NaI (space group Fm-3m), -0.5% biaxial strain in the (111) plane | AM05 | electron band mass: 0.27 m_0
Li2NbBiO6 (space group R3) | PW91 | electron band mass: 0.65 m_0
Pb6SnTe7 (space group R-3) | rSCAN (remark: doubtful) | electron band mass: 0.14 m_0
PbHfO3 (space group #87) | DFT (r2SCAN) | electron band mass: 0.41 m_0
AgGaSeTe (space group #9) | DFT (PBE) | electron band mass: 0.05 m_0
CdMg3O4 (space group #156), [0001]–[11-20] shear strain: +1.8% | PBEsol+D3 | electron band mass: 0.30 m_0
Sr2CrN3 (space group #2), under 12 GPa pressure | DFT (r2SCAN) | electron band mass: 1.18 m_0
Ca2SrTi3O9 (space group #38) | DFT (r2SCAN) | electron band mass: 0.70 m_0
SnSi11 (space group #8) | GFN1-xTB (tight binding) (remark: doubtful) | electron band mass: 0.40 m_0
SnS2 (space group #122) | AM05 | electron band mass: 0.31 m_0
MgZnSn2O6 (space group #146) | DFT (r2SCAN) | electron band mass: 0.28 m_0
InBAl2As4 (space group #6), uniaxial strain ε = -1.6% along [100] | rev-vdW-DF2 (remark: doubtful) | electron band mass: 0.25 m_0
WTeO6 (space group #99) | DFT (r2SCAN) | electron band mass: 0.25 m_0
GaAlS3 (space group #148) | DFT (LDA) (remark: doubtful) | electron band mass: 0.56 m_0
Ba3In2O6 (space group #139) | DFT (PBE) | electron band mass: 0.30 m_0
MgSiSb2O8 (space group #38) | TPSS | electron band mass: 0.31 m_0